Formula  Symmetry  Method  Remark  E_f [eV per atom]
Ti3Ta5  P4/mmm  MACE-MPA-0 (machine-learned potential)  doubtful: it relaxed to a cell whose proportions differ from the given one's by over 8%  0.08
Pb2SnSiSb4  I-4  SCAN  doubtful: it includes the strain energy of another functional's geometry  0.19
VSiC2  P3m1  OFR2  doubtful: it includes the strain energy of another functional's geometry  -0.05
ordered Zr0.5Ti0.5NiSi  R3m  GGA-PBEsol  -  -0.82
Ru3GaGe2  P63/mmc  r²SCAN+SOC  doubtful: it includes the strain energy of another functional's geometry  0.02
ordered NbTe1.25S0.75  Cm  optB88-vdW  doubtful: it includes the strain energy of another functional's geometry  -0.78
CoPtSi  P63/mmc  SevenNet-l3i5 (machine-learned potential)  -  -0.47
ordered RbPt2Se0.5S2.5  Cm  HSE  -  -0.83
ScHfZr6  P-6m2  BEEF-vdW  -  -0.02
ordered CdSnSe0.5S1.5  I4/mmm  GGA-PBEsol  -  -0.46
MgSc2HfO6  P-6m2  r²SCAN  -  -3.47
NiZn13  C2/m  HSE  -  -0.07
ReFe2Si3  Cmmm  DFT-LDA  -  -0.23
Pd2AgSb  P4/mmm  MACE-MPA-0 (machine-learned potential)  -  -0.26
Cs2ScAlF4Cl4  I4/mmm  SG4  -  -2.65
CuAgHgSnTe4  I-4  BEEF-vdW  -  -0.13
CaSbAsO6  P312  GGA-PBEsol  -  -1.89
CaTiCl6  R-3m  r²SCAN  -  -2.09
NbRu2Al  Fm-3m  BLYP  -  -0.66
ordered Mg0.5Cd0.5O  P4/mmm  rSCAN  doubtful: it includes the strain energy of another functional's geometry  -2.00
NiCuAl4  C2/m  r²SCAN  -  -0.21
Pb4Hg2Se5Te  P-3m1  rVV10  -  -0.40
UNi2B2C  I4/mmm  GGA-PBEsol  -  -0.40
CH3SiNO  Pnma  SevenNet-l3i5+D3(BJ) (machine-learned potential)  -  -0.29
Pt5Cu7  Cmmm  DFT-LDA  doubtful: it includes the strain energy of another functional's geometry  -0.07
Mg2Zn5S4Se3  R3m  r²SCAN  -  -1.08
SnTiSSe3  Pm  r²SCAN-L  doubtful: it includes the strain energy of another functional's geometry  -0.81
Mg3Co4Ga  P4/mmm  r²SCAN  doubtful: it relaxed to a cell whose proportions differ from the given one's by over 8%  0.11
SrIr2B2  Fddd  r²SCAN  -  -0.73
Sc5Ir4Pd  P4/mmm  BEEF-vdW  doubtful: it includes the strain energy of another functional's geometry  -1.02
BaSrCuAsO  P-1  r²SCAN+D4  -  -1.60
W2PtAl3  R-3m  r²SCAN  -  -0.34